Simulation summary

When perovskite SrZrO3 with 2 La substituting for Sr and 1 Sr vacancy per 8 formula units (lowest arrangement found, stress-free, space group Pm) is calculated with DD-PBE0 on r²SCAN+rVV10 geometries (remark: not checked against measurements), the calculated bandgap is 5.8 eV. When rutile TiO2 with 1 Pb for Ti and 2 Ta for Ti in 16 formula units (lowest arrangement found, stress-free, space group P1) is calculated with HSE06 on r²SCAN+rVV10 geometries (remark: not checked against measurements; the rutile cell can't hold a distortion that may lower it), the calculated bandgap is 1.7 eV.